surface reaction MoO2Br2(ads) + AlH3(ads) → AlH3Br(ads) + MoO2Br(ads) on Mo(110) by harmonic transition-state theory on RPBE//rev-vdW-DF2 (remark: a bond is so stretched that an adsorbate may be little more than its pieces; the path may rise further; only an estimate, as no saddle converged) -> log10 of the reverse rate constant in s⁻¹ at 300 °C, per site at unit coverages 4.7
the reaction Ti(CH2)Cl3* → TiCl3* + CH2* on Si-terminated C49-TiSi2(021) (axes a < c < b) by harmonic transition-state theory on rev-vdW-DF2 (remark: this method missed its lab check on barriers; the surface itself rearranges) -> log10 of the reverse rate constant in s⁻¹ at 300 °C, per site at unit coverages 6.4
surface reaction Al(CH3)3(ads) + RuF5(ads) → Al(CH3)3F(ads) + RuF4(ads) on Ru(0001) by harmonic transition-state theory on r²SCAN+rVV10//rev-vdW-DF2 (remark: the same calculation in rev-vdW-DF2 missed its lab check on barriers; a bond is so stretched that an adsorbate may be little more than its pieces; a pose with a barely broken bond is lower; a lower path, on which other bonds change too, may exist; no saddle, as the path falls straight to the products; further bonds break past the saddle) -> log10 of the reverse rate constant in s⁻¹ at 300 °C, per site at unit coverages -6.8
dissociation of adsorbed MoO2Br into MoO2* and Br* on Si-terminated t-MoSi2(112) (tetragonal) by harmonic transition-state theory on RPBE//rev-vdW-DF2 -> log10 of the reverse rate constant in s⁻¹ at 300 °C, per site at unit coverages 7.4